Simulation summary

compound	case	functional	remark	result
a-In–Ga–Zn–O with cation ratio In:Ga:Zn = 1:4:1	Ga atom (bonded to 4 O at 1.77 to 1.86 Å), defect-free, quenched sample 6	LAK on r2SCAN geometries	such values missed their lab check; a learned potential made the glass	quadrupole coupling C_Q of ⁷¹Ga -21.3 MHz
a-In–Ga–Zn–O with cation ratio In:Ga:Zn = 3:2:1	O atom (bonded to 3 In and 1 Zn at 1.96 to 2.25 Å), defect-free, quenched sample 6	r2SCAN with semicore states	such values missed their lab check; a learned potential made the glass	quadrupole coupling C_Q of ¹⁷O 2.69 MHz
amorphous oxide of In and Ga in the atomic ratio 1:5	Ga atom (bonded to 4 O; 3.84 Å from the defect) at interstitial H (charge +1; as a hydroxyl; nearest metals Ga at 2.5 Å, Ga at 2.6 Å, In at 2.7 Å, Ga at 3.2 Å and Ga at 3.4 Å)	LAK on r2SCAN geometries	such values missed their lab check; a learned potential made the glass; includes a lasting rearrangement of the glass	quadrupole coupling C_Q of ⁷¹Ga -14.4 MHz
amorphous oxide of In and Ga in the atomic ratio 3:1	In atom (bonded to 5 O; 3.55 Å from the defect) at an O vacancy (charge +2; the missing O was bonded to 4 In; nearest metals In at 2.1 Å, In at 2.2 Å, In at 2.4 Å, In at 2.6 Å and In at 3.5 Å)	LAK on r2SCAN geometries	such values missed their lab check, which had only other elements; a learned potential made the glass; the structure isn't a minimum in HSE06	quadrupole coupling C_Q of ¹¹⁵In 283 MHz